formula & symmetry & case & functional & V/N [Å³/atom] \\
\hline
Co-In-Bi compound Co4InBi & P-6m2 & at 6 GPa & PET-OMat-S (machine-learned potential) & 14 \\